Computed values

MoTi (space group No. 166) was studied in PBEsol, where its density of states within about 0.2 eV of the Fermi level equals 1.237 states/eV per atom, its mean Fermi velocity equals 4.176 10⁵ m/s and its energy relative to the Cmmm structure equals 267.9 meV/atom.
Mn₂Na₂CS (space group No. 99) was studied in LAK, where its density of states within about 0.2 eV of the Fermi level equals 0.421 states/eV per atom, its spin polarisation near the Fermi level equals -7.74 % and its largest spin moment on one atom equals 2.060 μB.
Within PBEsol, AgY₂O₄ (space group No. 139) (at 8 gigapascals) (remark: doubtful) is found to have a density of states within about 0.2 eV of the Fermi level of 0.072 states/eV per atom.
Within PBEsol, ordered Sn₀.₅Si₀.₅C (space group No. 25) is found to have a density of states within about 0.2 eV of the Fermi level of 0.341 states/eV per atom and a mean Fermi velocity of 6.477 10⁵ m/s.